First-principles data

crystal & space group & case & method & remark & formation energy [eV per atom] & measured \\
\hline
As1 Br1 Ni2 & P-4m2 & - & PBE & - & -0.01 & - \\
RuPd2NiGe2 & P-4m2 & - & MACE-MPA-0 (machine-learned potential) & - & -0.34 & - \\
Fe3 Li3 O8 Pd1 & R-3m & - & SCAN & doubtful: it includes the strain energy of another functional's geometry & -1.67 & - \\
BaSrTi2O6 & Pm & - & RPBE & - & -2.93 & - \\
Cd1 O6 Sn5 & Pm & - & MACE-MPA-0 (machine-learned potential) & doubtful: it includes the strain energy of another functional's geometry & -1.31 & - \\
C1 N1 Ta1 V1 & R3m & - & PBE & doubtful: it includes the strain energy of another functional's geometry & -0.79 & - \\
Cl1 Na1 & - & - & PBE+SOC & - & -1.94 & formation enthalpy = -413 kJ/mol (Cl1 Na1 type, 298 K) \\
S3 Sb2 Sc2 Te3 & Cm & - & PBEsol & - & -0.79 & - \\
Ca1 In2 Li1 & F-43m & - & revPBE & - & -0.29 & - \\
Al7 As5 P2 & R3m & - & PET-MAD-S 1.6 (machine-learned potential) & - & -0.64 & - \\
C1 Ge1 Nb1 Tl1 & R3m & - & PBE & - & 0.38 & - \\
As1 Ga1 In2 Sb2 & P3m1 & - & TPSS & doubtful: it includes the strain energy of another functional's geometry & -0.05 & - \\
La1 O6 Sc2 Y1 & P4/mmm & - & PBEsol & - & -3.30 & - \\
F7 Fe1 In1 Na2 & Imma & - & PBE+U & - & -2.85 & - \\
Ge3 Si1 Sn2 & P3m1 & - & PBEsol & - & 0.13 & - \\
B1 Nb2 & I4/mcm & - & LDA & doubtful: it includes the strain energy of another functional's geometry & -0.48 & - \\
Be6 Ca1 Cd1 S8 & P-42m & - & PBE & - & -0.94 & - \\
cubic perovskite AgMgF₃ & - & - & WC & - & -2.43 & - \\
Cr2 F8 In1 Li1 & I422 & in the ferromagnetic phase & PBE & - & -2.41 & - \\
Cs1 Fe2 K2 O4 & Cmcm & - & PBE+U & - & -1.57 & - \\
Ba3ZrHf2O9 & P4/mmm & - & r2SCAN & doubtful: it includes the strain energy of another functional's geometry & -3.63 & - \\
Ca1 H8 Mg2 Sr1 & P-3m1 & - & PET-OMat-S (machine-learned potential) & - & -0.22 & - \\
Ag2Hf2O5 & P4/mmm & - & PBE & - & -2.10 & - \\
Cr1 Pb2 Se2 Te1 & P3m1 & - & r2SCAN & doubtful: it includes the strain energy of another functional's geometry & -0.50 & - \\
Ga1 In2 Sb3 & P3m1 & - & MACE-MPA-0 (machine-learned potential) & - & -0.12 & - \\
Hf1 O6 Sr2 Zr1 & Pmna & - & vdW-DF2 & - & -3.78 & - \\
ordered Sc₀.₈In₀.₂N & C2/m & - & LDA & - & -2.08 & - \\
SnZn5S3Se3 & P3m1 & - & PBE & - & -0.63 & - \\
Hf1 S1 Se1 & - & 2D slab & PBEsol & - & -1.46 & - \\
Co1 Cu1 & P-3m1 & - & MACE-MPA-0 (machine-learned potential) & - & 0.06 & - \\
Al1 Ga1 In2 Sb4 & Pm & - & PBE+D3(BJ) & doubtful: it includes the strain energy of another functional's geometry & -0.06 & - \\
Ga5 Ge1 Pb2 & P3m1 & - & r2SCAN & - & 0.11 & - \\